Compound, Space group, Case, Method, Remark, net spin moment [μB/atom]
NdSe3, Cmcm, on the lattice of NdTe3, rev-vdW-DF2, -, 0.73
Mn4CoPtNi4, "P4/m, tetragonal", (001) in-plane biaxial strain of +1%, HSE, not the ground state, 2.05
V2Se3, "R-3, rhombohedral", -, MS-PBEl, -, 0.76
Hf3Cr2C2N3, I4mm, -, revTPSS, -, 0.53
Zr4Ir4FeCoNi2Al4, "I-42m, tetragonal", (001) in-plane biaxial strain of +3%, GGA-PBEsol, -, 0.09
ordered MnCo2Si0.5Ge0.5, "P4/mmm, tetragonal", (001) in-plane biaxial strain of +2%, GGA-PBEsol, -, 1.25
FeNiAu2, "P4mm, tetragonal", -, PBEsol+SOC, -, 0.86
Lu2VNiO6, "R-3, rhombohedral", -, GGA-PBEsol, doubtful, 0.10
Zr3IrCo2, "P-3m1, trigonal", -, OFR2, not the ground state; doubtful, 0.46
Tl2MnSiTe4, "I-42m, tetragonal", -, HISS, -, 0.00
MnIr2Al3, "P4/mmm, tetragonal", (110) in-plane biaxial strain of -1.2%, r²SCAN, -, 0.45
Sr2Cr2O5, "Pmmm, orthorhombic", ferromagnetic (001) planes stacked antiferromagnetically, optB86b-vdW, doubtful, 0.05